First-principles data

* MgHfFe2Pt2 intermetallic [Imm2]: DFT (PBE) atomic volume 15.8 Å³/atom